{"compound": "HfNi2As2(11-20)", "space_group": "P-3m1", "system": "5.9 Å slab", "method": "MS1", "density of states within about 0.2 eV of the Fermi level [states/eV per atom]": 0.560}
{"compound": "Cd5SSe4", "space_group": "I-4m2", "method": "PET-MAD-S 1.6 (machine-learned potential)", "formation energy [eV/atom]": -0.77}
{"compound": "BaCa2Au2", "space_group": "Cmc21", "system": "Rb substituting for Ba, 1 in 6", "method": "PET-OMAD-S (machine-learned potential)", "substitution energy [eV]": 0.85}
{"compound": "Ta2W2MoS10", "space_group": "Cm", "system": "2D form, 1-layer", "method": "N12", "calculated band gap [eV]": 0.16}